Formula, Symmetry, Theory, m_h* in the heaviest direction [m_e], Hole DOS mass m_dh [m_e], Effective density of states for holes at T = 300 K [cm⁻³]
V3S4, P63/m, hybrid DFT (HSE06), 4.3, 5.9, 3.6e+20